First-principles data

orthorhombic PbFeO(BO₃) (Pnma, orthorhombic)
functional: r²SCAN+U
G (polycrystalline average): 37.1 GPa
Young's modulus (isotropic average): 95.0 GPa
Poisson's ratio (polycrystalline average): 0.280
elastic modulus C11: 64.4 GPa
elastic modulus C12: 41.9 GPa
elastic modulus C13: 68.8 GPa